Simulation summary

Mg2O6TiZr (P4/mmm, #123) was studied in r²SCAN+rVV10 (remark: doubtful), where its hole mass (harmonic mean over directions) equals 1.560 m_e.
Within DFT-PBE, CsLiZnF4 (P4/mmm) (at 8 GPa) is found to have a hole mass (harmonic mean over directions) of 1.429 m_e.
La2Mn2O7 (Fd-3m, #227) was studied in r²SCAN+rVV10, where its hole mass (harmonic mean over directions) equals 2.205 m_e and its largest spin moment on one atom equals 2.603 μB.
GaIn3P4 (Amm2, #38) (biaxially strained by +1.5% in the (001) plane) was studied in DFT (LDA), where its hole mass (harmonic mean over directions) equals 0.135 m_e, its energy relative to the unstrained cell equals 3.317 meV/atom and its mean in-plane stress, positive in tension equals 1.480 GPa.
YSc2In2N5 (R-3m) was studied in DFT-PBE, where its hole mass (harmonic mean over directions) equals 0.421 m_e.
Al3GaSe6 (R3, #146) was studied in DFT-PBEsol, where its hole mass (harmonic mean over directions) equals 0.472 m_e.
GeO8SiSn2 (Pmmm, #47) (uniaxial [100] strain of -0.5%) was studied in DFT-PBEsol, where its hole mass (harmonic mean over directions) equals 1.677 m_e, its energy relative to the unstrained cell equals 0.307 meV/atom and its uniaxial stress, positive in tension equals -1.725 GPa.
O3Pb2Zn (C2/m, #12) (fixed Sn2ZnO3 cell) was studied in LAK (remark: doubtful), where its hole mass (harmonic mean over directions) equals 1.353 m_e.
Within DFT-PBEsol, sodium tetrafluoroscandate (P-6, #174) (biaxially strained by +1% in the (11-20) plane) (remark: doubtful) is found to have a hole mass (harmonic mean over directions) of 5.817 m_e.
Within DFT (LDA), MoSe2Te2W (P-6m2, #187) is found to have a hole mass (harmonic mean over directions) of 0.634 m_e.
hafnium zirconate (P21/m, #11) was studied in rev-vdW-DF2 (remark: doubtful), where its hole mass (harmonic mean over directions) equals 1.420 m_e.
AlB3N4 (Imm2, #44) (under 2 GPa) was studied in r²SCAN+D3(BJ) (remark: doubtful), where its hole mass (harmonic mean over directions) equals 1.135 m_e.
Within DFT (LDA), lithium bromide (Fm-3m, #225) (fixed LiCl cell) is found to have a hole mass (harmonic mean over directions) of 0.745 m_e.
GaInO3 (R-3, #148) was studied in GLLB-SC (remark: doubtful), where its hole mass (harmonic mean over directions) equals 2.093 m_e.
Within DFT-PBEsol, lead zirconium oxide (Amm2, #38) ((001) biaxial strain, ε∥ = +1.6%, ε⊥ = 0) is found to have a hole mass (harmonic mean over directions) of 0.614 m_e, an energy relative to the unstrained cell of 7.120 meV/atom and a mean in-plane stress, positive in tension of 5.160 GPa.
Within revTPSS, Ge3SiO8 (P2/m) (+1% biaxial strain in the (100) plane) is found to have a hole mass (harmonic mean over directions) of 1.354 m_e, an energy relative to the unstrained cell of 2.309 meV/atom and a mean in-plane stress, positive in tension of 4.199 GPa.